r²SCAN+rVV10 run on Mg2ZrBr6 [R3m] finished: total magnetic moment per atom = 0.0 Bohr magnetons per atom
r2SCAN run on tetragonal V3Zn5Al4 [I4/mmm] finished: volume per atom = 14 Å³ per atom